crystal & space group & system & theory & result \\
\hline
rhombohedral BeHgCd$_{2}$S$_{4}$ & R3m & - & SevenNet-l3i5 (machine-learned potential) & formation enthalpy -0.51 eV per atom \\
tetragonal Hf$_{2}$Pd$_{3}$Ag & P4mm & +1% uniaxial deformation along [001], cell otherwise fixed & r2SCAN meta-GGA & electronic density of states near the Fermi level (within about 0.2 eV) 0.344 states/eV per atom; strain-induced change in total energy 1.410 meV/atom; uniaxial stress (tension positive) 2.458 GPa \\